- diffusion of the N vacancy along the Σ9 (221)[1-10] symmetric tilt grain boundary in rock-salt TiN: DFT (PBEsol) (remark: not checked against measurements) defect formation energy at the boundary minus that of the same defect in bulk TiN -0.26 eV